Calculated properties

When the formation of [Ru(C3H6NO2)(H2O)4]²⁺ and 2 H2O from [Ru(H2O)6]³⁺ and C3H6NO2⁻ in aqueous solution (ligand, in any protonation state: L-alaninate) is calculated with ωB97M-V/SMD//B3LYP-D4 with no outer waters (remark: this method missed its lab check; the method's mean absolute error on like measurements is 8.1 log units), the log₁₀ K_bind (25 °C) is 29.0 and the standard Gibbs free energy change for the reaction at 25 °C is -165.6 kJ/mol.